Computed values

crystal; space group; system; theory; remark; result
V2Cu; Fmmm; +0.8% biaxial strain in the (001) plane; r²SCAN; -; "DOS within ~0.2 eV of E_F 0.785 states/eV per atom; average Fermi velocity 3.517 10⁵ m/s; E(ε) − E(0) 1.132 meV per atom; average in-plane stress (tensile positive) 2.061 GPa"
RaAs2O6; P-31m; -; HSE; -; bulk modulus 120 GPa
Sr2HfZrP4; P-1; -; MACE-MPA-0 (machine-learned potential); -; "G_VRH 49.03 GPa; Hill-averaged Young's modulus 121.8 GPa; highest zone-center phonon frequency of the computed cell 320.1 cm^-1; energy relative to the P2/m ordering with 46% unlike pairs 169.7 meV per atom; VRH Poisson's ratio 0.242; longitudinal acoustic velocity (polycrystalline average) 5.296 km/s"
C30H20OTe; P-1; -; LDA; doubtful: it includes the strain energy of another functional's geometry; formation enthalpy 0.03 eV per atom